crystal & system & functional & remark & result \\
\hline
BaTiO$_3$ in the perovskite structure with 6 Ca and 6 Zr substituting for Ba and Ti, respectively, per 8 f.u. & monoclinic Cc, single special quasirandom structure at zero stress, pseudocubic axes a ≤ b ≤ c & PBEsol on r²SCAN+rVV10 geometries & not checked against measurements & a-axis Born effective charge averaged over the Ba atoms 2.67 e; average Ba Born charge Z* parallel to b 2.67 e; mean Born effective charge Z*$_{cc}$ of Ba 2.74 e; a-axis Born effective charge averaged over the Ca atoms 2.50 e; average Ca Born charge Z* parallel to b 2.50 e; mean Born effective charge Z*$_{cc}$ of Ca 2.49 e \\
Ba-alloyed rock-salt SrO containing 2 Ba in place of Sr per 16 formula units & one quasi-random cell, stress-free, space group Fmmm, pseudocubic axes a ≤ b ≤ c & PBEsol on r²SCAN+rVV10 geometries & not checked against measurements & a-axis Born effective charge averaged over the Ba atoms 2.75 e; average Ba Born charge Z* parallel to b 2.75 e; mean Born effective charge Z*$_{cc}$ of Ba 2.73 e; a-axis Born effective charge averaged over the Sr atoms 2.46 e; average Sr Born charge Z* parallel to b 2.46 e; mean Born effective charge Z*$_{cc}$ of Sr 2.46 e \\